Calculated properties

Formula & Symmetry & System & Theory & Ground-state Bader charge of C [e] \\
\hline
quartz (SiO$_{2}$) & P3$_{2}$21 & substitutional C impurity at the O site paired with a substitutional Al impurity at the Si site, charge +1, atom: C with 1 O at 1.29 Å, 1 Si at 1.92 Å and 1 Al at 2.00 Å, part of the defect & DFT (r2SCAN) & -0.21 \\